Simulation summary

compound  case  functional  remark  result
the aqueous cleavage of the Si-H bond of SiH(SiH3)2-H (a cluster model of silicon) by HF2⁻  no further explicit waters, etchant at 1 mol/L, associative path  ωB97M-V/SMD//B3LYP-D4  this method missed its lab check; with so few waters the separated reactants lie too high, so the etchant seems too reactive  electronic energy of the reactant complex relative to the isolated reactants -14.2 kJ/mol; electronic energy of the first saddle point (Si–F bond formation) measured from the separated reactants 36.0 kJ/mol; relative electronic energy of the adduct intermediate (separated reactants set to zero) 13.4 kJ/mol; E_elec of the Si–H cleavage/H-transfer transition state TS2 relative to the sum of the isolated reactant energies 30.9 kJ/mol; electronic energy of the product complex relative to the isolated reactants -84.9 kJ/mol
pristine W(110)  reaction Hf(NMe2)4 → C8H23HfN4* + H* (by C-H scission; Hf(NMe2)4 = tetrakis(dimethylamido)hafnium) at a full inhibitor layer of 1,3-dimethylimidazol-2-ylidene (bound by IMe → C5H7N2* + ½ H2; 3.4 per nm²), less one molecule per cell,, 1.48 nm² cell  rev-vdW-DF2//r2SCAN+rVV10  not checked against measurements  energy of the transition state with respect to the separated reactants -0.13 eV; activation barrier relative to the adsorbed state 0.73 eV; ETS(inhibited) − ETS(uninhibited), each at its best site 2.91 eV; E(adsorbed products) − E(separated reactants) -1.01 eV